Computed values

BaNb$_8$O$_{14}$ (space group Pbam, No. 55), calculated at 600 K
functional: r²SCAN
lattice thermal conductivity along the a axis within a single 100 nm grain: 1.9 W m⁻¹ K⁻¹
b-axis lattice thermal conductivity of a single 100 nm grain: 2.5 W m⁻¹ K⁻¹
lattice thermal conductivity along the c axis within a single 100 nm grain: 3.1 W m⁻¹ K⁻¹

YbMoO$_4$Cl (space group P$\bar{1}$, No. 2), calculated at 300 K
functional: r²SCAN
lattice thermal conductivity along the a axis within a single 100 nm grain: 1.9 W m⁻¹ K⁻¹
b-axis lattice thermal conductivity of a single 100 nm grain: 2.1 W m⁻¹ K⁻¹
lattice thermal conductivity along the c axis within a single 100 nm grain: 1.9 W m⁻¹ K⁻¹